GW (G0W0@PBE) gives ScCu2GaO4 (P-3m1) (-0.8% uniaxial strain along [0001]) a calculated energy band gap of 2.23 eV.